Calculated properties

Ba13Hg2Te13 in I4/mmm, neutral Te vacancy, Te-rich
functional: r²SCAN+rVV10
defect formation energy: 3.59 eV

Y5Ag2(201) in C2/c
functional: DFT-r2SCAN
work function: 3.19 eV

CsGdNi4Si4 in P4/mmm
functional: DFT-r2SCAN
shear modulus μ: 30 GPa
elastic modulus: 76 GPa

BeV2O6 in P-1, element: Na
functional: r²SCAN+U
mean binding energy of sodium atoms in the host's interstices: 2.61 eV
average open-circuit voltage (OCV) for Na insertion: 2.61 V
ΔV/V0 on Na insertion: -6.4 %
moles of Na atoms taken up per mole of host formula units: 1
ΔE vs. competing phases (Na-filled host): 97 meV per atom

Tl2CS3 in C2/c
functional: DD-RSH-CAM with spin-orbit coupling
theoretical band gap: 2.34 eV

MnFeSnSb2(PO4)6 in P1
functional: r²SCAN+U
remark: the magnetic order is undecided
largest atomic magnetic moment: 4.17 μB
magnetisation μ0M: 0.03 T
FM stabilisation energy against the most favourable competing order: -3 meV per magnetic atom

RaMgGe in P4/nmm
functional: DFT-r2SCAN
volume per atom: 30.5 Å³/atom

Mg4(CN2)N2 in P212121
functional: DFT-HSE06
volume per atom: 11.6 Å³/atom